Y₂GaAlN₄ (C2/m, monoclinic), -0.5% uniaxial strain along [010] / r²SCAN / calculated minimum direct band gap: 2.139 eV
Rh₅Ni₃ (I-4m2, tetragonal), on the lattice of Co5Ni3 / r²SCAN / average DOS within approximately ±0.2 eV of the Fermi level: 1.575 states/eV per atom
CO₂ (P4₂/mnm, tetragonal) / MACE-MPA-0+D3(BJ) (machine-learned potential) (remark: doubtful: it relaxed to a cell whose proportions differ from the given one's by over 8%) / lowest zone-center optical phonon frequency (negative if imaginary): 70.29 1/cm
Mg₂CdGeS₄ (Cm, monoclinic), +3% biaxial strain in the (001) plane, other dimensions held / LDA / average DOS within approximately ±0.2 eV of the Fermi level: 0.025 states/eV per atom
WN (Pnma) / r²SCAN / average DOS within approximately ±0.2 eV of the Fermi level: 0.366 states/eV per atom / isotropic shear modulus μ (Hill approximation): 222.5 GPa / Hill Young's modulus EH: 556.6 GPa / Poisson's ratio (Voigt–Reuss–Hill average): 0.251 / polycrystalline longitudinal sound velocity: 6.435 km s⁻¹ / polycrystalline shear wave velocity: 3.711 km s⁻¹; vs experiment: WN (phase not stated): Young's modulus 390 GPa (single crystal)
Mg₂ZnSe₂Te (I-4m2, tetragonal) / SevenNet-0 (machine-learned potential) / C44: 21.46 GPa / Poisson's ratio (Voigt–Reuss–Hill average): 0.331 / polycrystalline longitudinal sound velocity: 4.136 km s⁻¹ / polycrystalline shear wave velocity: 2.077 km s⁻¹ / θD from elastic constants: 228.4 K
AgYIn₂I₆ (R3, rhombohedral) / HSE06 / average volume per atom: 43 Å^3/atom
In₇AlAs₂Sb₆ (Pm, monoclinic) / PET-MAD-S 1.6 (machine-learned potential) (remark: without LO-TO splitting) / highest optical phonon frequency at Γ: 321 1/cm
C14H12O8S4 (P-1) / HSE06+D3(BJ) / calculated band gap: 1.6 eV
FePt₅ (Cmmm, orthorhombic), spins alternating (110) planes / PBEsol / magnetic moment: 0.0 μB/atom
HfTi₂N₃ (C2/m, monoclinic) / PET-OMat-S (machine-learned potential) / lowest zone-center optical phonon frequency (negative if imaginary): 129.2 1/cm
CTe₂ (Pnma, orthorhombic) / MGGAC / hole effective mass (harmonic mean over directions): 0.800 m_0
PdZn (Pmmn) / r²SCAN / B0: 140 GPa
Fe₆NiPtN₂ (P4/mmm, tetragonal), P4/mmm order with 33% unlike pairs / BEEF-vdW / average DOS within approximately ±0.4 eV of the Fermi level: 0.929 states/eV per atom / spin polarization P close to the Fermi level: -61.66 % / largest on-site spin moment: 2.585 Bohr magnetons
Sc2Y2GaN5 (R-3m) / MS0 / average volume per atom: 12 Å^3/atom
BaAuSn (P6₃/mmc, hexagonal) / r²SCAN (remark: doubtful: it includes the strain energy of another functional's geometry) / relative total energy (P-6m2 phase taken as zero): 5.28 meV atom⁻¹
AgAlSiTe₂Se₂ (P1, triclinic) / LDA (remark: doubtful: it includes the strain energy of another functional's geometry) / configurational energy relative to the ordered C2 structure containing 100% unlike pairs: 16.78 meV atom⁻¹
TiNi6Ge (P4/mmm) / HSE06 / lowest zone-center optical phonon frequency (negative if imaginary): 143.2 1/cm
Ag2CuAsS4 (Aem2) / mTASK / average DOS within approximately ±0.4 eV of the Fermi level: 0.497 states/eV per atom
Pb₂Sn₄Zn₂SeS₇ (P1, triclinic) / PBEsol / me*: 0.27 m_0
CsZnCoH₆ (P312, trigonal) / r²SCAN / θD from elastic constants: 304.7 K
C₉H₉ClN₂O₂ (P-1, triclinic), +2.4% biaxial strain in the (001) plane / HSE06+D3(BJ) / me*: 2.77 m_0
RuBi₆O₁₂ (R-3, rhombohedral) / r²SCAN / magnetic moment: 0.1 μB/atom
CoInAlSe₄ (I-4, tetragonal) / CAM-B3LYP / largest on-site spin moment: 2.576 Bohr magnetons
FeCo₂S₄ (C2/m, monoclinic) / SevenNet-l3i5 (machine-learned potential) / B0: 69 GPa
Rh₄Zn₃P (I4/mmm, tetragonal) / PBEsol / average volume per atom: 13 Å^3/atom
Sr₆Al₂O (Fm-3m, cubic) / r²SCAN / formation energy: -0.7 eV per atom
MoRhNi₂ (P4/mmm, tetragonal) / PBEsol / lowest zone-center optical phonon frequency (negative if imaginary): 145.7 1/cm
HfSn2TiS8 (C2/m), +3.6% biaxial strain in the (001) plane / PBEsol / average volume per atom: 23 Å^3/atom
MoAu₃ (I4/mmm, tetragonal) / PBEsol / average volume per atom: 17 Å^3/atom
Ta₃W₂ (I4/mmm, tetragonal) / LDA (VWN) / average DOS within approximately ±0.2 eV of the Fermi level: 0.870 states/eV per atom
Mn₇Pd₉ (I4/mmm, tetragonal), at 6 GPa / r²SCAN (remark: not the ground state) / a-axis lattice constant: 8.257 Å / lattice parameter c: 6.802 Å / volumetric mass density: 9.613 g/cm3 / average distance from each atom to its closest neighbor: 2.624 Å / minimum first-shell distance around Pd: 2.596 Å / d_max from Pd to its first coordination shell: 3.182 Å